{"formula": "V2NiSi", "sg": "P4/mmm, No. 123", "xc": "HSE06", "density of states within about 0.2 eV of the Fermi level [states/eV per atom]": 0.595, "mean Fermi velocity [10⁵ m/s]": 4.404}
{"formula": "Sn5S2Te3", "sg": "Cm", "xc": "LDA", "lowest optical phonon at the zone centre (negative if imaginary) [cm⁻¹]": 31.35}
{"formula": "LaGa6Zn", "sg": "P4/mmm, No. 123", "xc": "optB88-vdW", "volume [Å³/atom]": 20.5}
{"formula": "Mn2FeAl", "sg": "P4/mmm", "case": "on the lattice of Mn2FeGa", "xc": "MACE-MPA-0 (machine-learned potential)", "remark": "without LO-TO splitting", "highest zone-center phonon frequency [cm-1]": 308}
{"formula": "LaZn3Ga", "sg": "I4mm, No. 107", "xc": "PBEsol", "bulk modulus [GPa]": 81}
{"formula": "Ta9SnPb2", "sg": "C2/m, No. 12", "xc": "PBEsol", "density [g/cm³]": 16.13, "mean distance to the nearest neighbour [Å]": 2.865, "lattice constant a [Å]": 9.881, "lattice constant b [Å]": 6.162, "lattice constant c [Å]": 7.439, "β of the conventional cell [°]": 100.7}
{"formula": "BaGd2O3", "sg": "C2/m, No. 12", "xc": "HSE06", "formation energy [eV/atom]": -2.71}
{"formula": "Mg3BN3", "sg": "P4/mmm, No. 123", "case": "+1% equibiaxial strain in (001)", "xc": "revPBE0", "calculated band gap [eV]": 1.92}
{"formula": "RhCu3", "sg": "Cmmm", "xc": "r²SCAN", "phonon-limited resistivity at 300 K [μΩ cm]": 8.5}
{"formula": "AlInSbBi", "sg": "Pmm2, No. 25", "xc": "r²SCAN", "remark": "without LO-TO splitting", "highest zone-center phonon frequency [cm-1]": 295}
{"formula": "Cu3Ir", "sg": "I4/mmm, No. 139", "xc": "HSE06", "bulk modulus [GPa]": 185}
{"formula": "Ir2Ni4In2BC", "sg": "I4/mmm", "xc": "PBEsol", "volume [Å³/atom]": 12.4}
{"formula": "Ga2AlNAs2", "sg": "P3m1, No. 156", "case": "using the In2AlNAs2 cell parameters", "xc": "r2SCAN+SOC", "density of states within about 0.2 eV of the Fermi level [states/eV per atom]": 0.101}
{"formula": "Hf3CB2", "sg": "I4/mmm, No. 139", "xc": "PBEsol", "bulk modulus [GPa]": 199}
{"formula": "NiAs-type TiAs", "sg": "P63/mmc", "xc": "PET-OMAD-S (machine-learned potential)", "volume [Å³/atom]": 17.0}
{"formula": "Sc2YAlN4", "sg": "P3m1, No. 156", "xc": "r2SCANh", "calculated band gap [eV]": 2.85}
{"formula": "BaTiN2", "sg": "P4/nmm", "case": "on the lattice of BaHfN2", "xc": "HSE06", "calculated band gap [eV]": 1.79}
{"formula": "InAl4N5", "sg": "I-4, No. 82", "xc": "PBEsol", "mean electron effective mass [m_e]": 0.26}
{"formula": "CaZn4Se4Te", "sg": "Imm2, No. 44", "case": "+1.5% shear deformation between [100] and [010]", "xc": "r²SCAN", "calculated band gap [eV]": 1.53}
{"formula": "V5Au", "sg": "Cmmm, No. 65", "xc": "SevenNet-0 (machine-learned potential)", "lowest optical phonon at the zone centre (negative if imaginary) [cm⁻¹]": 66.09}
{"formula": "NaBi2TaO6", "sg": "R3, No. 146", "case": "under biaxial strain of +3% in the (10-10) plane, other dimensions fixed", "xc": "PBEsol", "lowest optical phonon at the zone centre (negative if imaginary) [cm⁻¹]": 70.71, "mean electronic relative permittivity": 5.372, "long-wavelength refractive index (mean over directions)": 2.318}
{"formula": "TaNb2N", "sg": "C2/m, No. 12", "xc": "MACE-MPA-0 (machine-learned potential)", "formation energy [eV/atom]": -0.61}
{"formula": "CdSnSe", "sg": "P3m1, No. 156", "xc": "HSE06", "lowest optical phonon at the zone centre (negative if imaginary) [cm⁻¹]": 60.66}
{"formula": "AgIn", "sg": "Amm2, No. 38", "xc": "HSE06", "calculated band gap [eV]": 0.00}
{"formula": "BeHgS2", "sg": "P-4m2, No. 115", "case": "ε_[001] = -1.5%, uniaxial", "xc": "r²SCAN", "calculated smallest direct gap [eV]": 1.536}
{"formula": "2H-AlN", "case": "+2.25% shear deformation between [0001] and [1-100]", "xc": "HSE06", "calculated band gap [eV]": 5.62, "expt.": "unstrained AlN (wurtzite, P63mc): band gap 6.23 eV (direct)"}
{"formula": "SrZrCu2Zn2", "sg": "P-3m1, No. 164", "xc": "LDA", "density of states within about 0.2 eV of the Fermi level [states/eV per atom]": 0.631}
{"formula": "BaBiBO4", "sg": "C2/m, No. 12", "xc": "PBEsol", "static dielectric constant": 20.5}
{"formula": "Li2GeSiS4", "sg": "Fmm2", "xc": "PBEsol", "volume [Å³/atom]": 19.7}
{"formula": "Sn6PbSi3", "sg": "R3m, No. 160", "xc": "HSE06", "calculated band gap [eV]": 0.00}
{"formula": "LiCa4Ga3N6", "sg": "Im-3m, No. 229", "xc": "LDA", "hole mass (harmonic mean over directions) [m_e]": 0.703, "shear modulus (Hill average) [GPa]": 37.86, "Young's modulus (Hill average) [GPa]": 97.49, "elastic constant C11 [GPa]": 142.8, "elastic constant C12 [GPa]": 43.18}
{"formula": "Ti3In", "sg": "P4/mmm", "xc": "PBEsol+SOC", "density of states within about 0.2 eV of the Fermi level [states/eV per atom]": 1.584, "mean Fermi velocity [10⁵ m/s]": 2.102}